Computed values

Fe3Mn in Pmm2 (+0.8% biaxial strain in the (010) plane) was studied in PBEsol, where its unit-cell parameter a equals 2.457 Å, its unit-cell edge length b equals 3.842 Å, its cell length c equals 4.251 Å, its D_calc equals 9.203 g/cm³, its mean nearest-neighbour (NN) spacing equals 2.385 Å and its shortest Mn–neighbor distance in the first coordination shell equals 2.386 Å.